Simulation summary

## ordered Hf₀.₅Ti₀.₅B in No. 26, -4.5% biaxial strain in the (001) plane
PBEsol results
mean density of states in a window of roughly ±0.2 eV centred on EF: 0.494 states/eV per atom
energy relative to the unstrained structure: 75.34 meV atom⁻¹
average in-plane stress (tensile positive): -24.64 GPa

## Ti₃S₂Se₂Te₂ in No. 12, on the lattice of Hf3S2Se2Te2
LDA results
remark: doubtful
mean density of states in a window of roughly ±0.2 eV centred on EF: 0.355 states/eV per atom

## CdSiSe₂ in No. 187
LDA results
remark: doubtful
mean density of states in a window of roughly ±0.2 eV centred on EF: 0.075 states/eV per atom

## ReMoSe₄ in No. 187
LDA results
mean density of states in a window of roughly ±0.2 eV centred on EF: 0.556 states/eV per atom